Simulation summary

Task: estimate the r2SCAN result for a tetragonal Au3Zn(116) slab (I4/mmm).
Answer: surface energy 0.94 J m-2

Task: estimate the r²SCAN+U result for MnHfO3 (Ibca).
Answer: calculated E_gap 2.67 eV

Q: What does r²SCAN+rVV10 give for monoclinic Pb2AcBr2F5 (C2/m)?
A: The incompressibility is 50 GPa.

Q: What does r2SCAN give for a H_i center in cubic Sc3ZrN4 (Pm-3m)?
A: The binding energy of a single interstitial H atom is -1.55 eV, the V(host + one H atom) − V(host) is 3.3 Å^3 and the H-induced change in net cell magnetic moment (one atom added) is 0.00 Bohr magnetons.

Q: What does r²SCAN, from the Fermi surface give for orthorhombic LuPtAl (Pnma)?
A: The mean intraband plasma frequency is 3.91 eV.

Q: What does HSE06 give for monoclinic CsCdInS3 (C2/c)?
A: The calculated lowest direct bandgap is 3.00 eV and the calculated electronic band gap Eg with SOC included is 2.97 eV.

Q: What does r2SCAN give for the (310) surface of Sc2AlSi2 (P4/mbm)?
A: The workfunction is 3.90 eV.

Task: estimate the HSE06 result for CaAgAsO4 (Cmcm).
Answer: calculated E_gap 3.17 eV